Computed values

Bi1 Ca4 I1 Te2 (I4/mmm, No. 139) / HLE16 / calculated min. direct gap: 1.663 eV